Simulation summary

| formula | space group | system | theory | result |
|---|---|---|---|---|
| AgCrSeTe(11-20) slab | R3m | 8.6-Å-thick slab | PBEsol | ⟨dNN⟩ 2.465 Å; height difference between the highest and lowest nuclei in the film 6.541 Å; shortest interatomic distance 2.385 Å |
| Ni₃Te₂(001) slab | P2₁/m | 15.2-Å-thick slab | PBE | ⟨dNN⟩ 2.513 Å; height difference between the highest and lowest nuclei in the film 13.59 Å; shortest interatomic distance 2.437 Å |
| HfSn2Te6 | - | sheet | PBEsol | ⟨dNN⟩ 2.894 Å; thickness t measured between outermost atomic centres 3.573 Å; lattice parameter along the a axis 3.836 Å; unit-cell parameter b 21.87 Å; mean separation ⟨d⟩ between tellurium and its 3 closest neighbors 2.922 Å |
| MgBe₂As₂(11-20) slab | P-3m1 | 15.1-Å-thick slab | r2SCAN | ⟨dNN⟩ 2.348 Å; height difference between the highest and lowest nuclei in the film 13.51 Å; shortest interatomic distance 2.201 Å |